Simulation summary

We ran detailed balance with unit sticking on rev-vdW-DF2 on atomic Cl adsorbed on Al/Cu-terminated η2-CuAl(001) (axes b < c < a) (remark: this method missed its lab check on binding energies) and found that its desorption rate constant at 200 °C, log10(k/s⁻¹) is -28.9, its desorption rate constant at 300 °C, log10(k/s⁻¹) is -21.5 and its desorption rate constant at 400 °C, log10(k/s⁻¹) is -16.2. We ran detailed balance with unit sticking on optB88-vdW//rev-vdW-DF2 on the BH2OC(CF3)(CHC(CF3)(O)) adsorbate on Rh(100) (remark: the same calculation in rev-vdW-DF2 missed its lab check on binding energies; a lower, chelated state may have been missed; some starts fell apart, so it may be short-lived) and found that its desorption rate constant at 200 °C, log10(k/s⁻¹) is -9.3, its desorption rate constant at 300 °C, log10(k/s⁻¹) is -4.5 and its desorption rate constant at 400 °C, log10(k/s⁻¹) is -1.1. We ran detailed balance with unit sticking on rev-vdW-DF2 on HCl adsorbed on the (10-11) facet of Ni2Al3 with Al as the terminating layer (remark: this method missed its lab check on binding energies; some starts fell apart, so it may be short-lived) and found that its desorption rate constant at 200 °C, log10(k/s⁻¹) is 11.2, its desorption rate constant at 300 °C, log10(k/s⁻¹) is 11.6 and its desorption rate constant at 400 °C, log10(k/s⁻¹) is 11.8. We ran detailed balance with unit sticking on optB88-vdW//rev-vdW-DF2 on AlCl3 adsorbed on the Al/Ru-terminated RuAl(110) surface (remark: the same calculation in rev-vdW-DF2 missed its lab check on binding energies) and found that its desorption rate constant at 200 °C, log10(k/s⁻¹) is -7.1, its desorption rate constant at 300 °C, log10(k/s⁻¹) is -3.1 and its desorption rate constant at 400 °C, log10(k/s⁻¹) is -0.3.